rev-vdW-DF2 run on one Zn atom filling a single Nb vacancy 4.1 Å beneath the Si-terminated (101̄2) facet of NbSi₂ (remark: this method missed its lab check on pure metals) finished: reaction energy ΔE for host + Zn(s) → Zn-substituted host + Nb(s) = 3.61 eV
r2SCAN+rVV10//rev-vdW-DF2 run on the reaction cyclo[CH(O)CHCHCHCH]* + O* → cyclo[CCHCH(O)CHCH]* + OH* on Ir(211) (remark: the same calculation in rev-vdW-DF2 missed its lab check; a much lower path may exist) finished: Ea relative to separately adsorbed reactants = 2.16 eV
transition-state theory on r2SCAN+rVV10 run on a-SiO₂ (4.1 OH/nm²), reaction O-[C4H12NSi]* + Ru(EtCp)(NC4H4) → O-Ru(NC4H4)* + [C4H12NSi]EtCp (Ru(EtCp)(NC4H4) = (ethylcyclopentadienyl)(pyrrolyl)ruthenium) at a full inhibitor layer of bis(dimethylamino)dimethylsilane (bound by SiMe2(NMe2)2 + H* → SiC4H12N* + C2H7N; 2.1 per nm²), cell footprint 1.45 nm², gas pressure set to 10 Pa (remark: not checked against measurements; a higher saddle may lie on the way; from a constrained structure, not a true saddle; one patch of a glass that a learned potential made; the slab has a lower form; with estimated vibrations) finished: log10 of the net rate per site in s⁻¹ at 150 °C, ignoring competing reactions = -38.8, log10 of the net rate per site in s⁻¹ at 250 °C, ignoring competing reactions = -31.8, log10 of the net rate per site in s⁻¹ at 350 °C, ignoring competing reactions = -27.0
DFT-HSE06 run on P21/c ZrO₂ co-doped with 3.12% La and 3.12% Gd on the cation sublattice, charge-compensated by vacancies on 1.56% of O sites, zero pressure, one Zr₃₀LaGdO₆₃ SQS finished: one third of the trace of the static dielectric tensor at fixed strain = 19.8, lowest eigenvalue of the clamped static dielectric tensor = 17.0, intermediate principal static dielectric constant (strain-clamped) = 20.7, maximum principal static dielectric constant, strain-clamped = 21.8
rev-vdW-DF2 run on SiI₄ crystal, molecular crystal, space group Pa-3, 8 formula units per primitive cell (remark: this method missed its lab check on differences between like compounds; probably too high, as the crystal has no thermal expansion or disorder) finished: ΔS_subl (T = 298 K, P = 1 bar) = 164 J/(mol K)
DFT-r2SCAN run on layered hexagonal (held flat) GaN with Sc on 16.7% of the cation sites, clamped to the wurtzite phase's (0001) plane at -3% biaxial strain, one quasi-random Ga40Sc8N48 cell (remark: not checked against measurements) finished: ΔE relative to the wurtzite film = 582.0 meV per formula unit
r2SCAN+rVV10//rev-vdW-DF2 run on Pd₈Al₂₁ intermetallic (space group I4₁/a) (remark: not checked against measurements; counts from a falsely ferromagnetic state of an element) finished: harmonic formation free energy at 200 °C = -0.541 eV/atom, harmonic formation free energy at 300 °C = -0.540 eV/atom, harmonic formation free energy at 400 °C = -0.538 eV/atom
HSE06 on r2SCAN geometries run on amorphous Ga2O3, O atom (bonded to 3 Ga at 1.80 to 1.90 Å), defect-free, quenched sample 4 (remark: such values missed their lab check; a learned potential made the glass) finished: electric quadrupole coupling constant C_Q of the O-17 nucleus = 5.11 MHz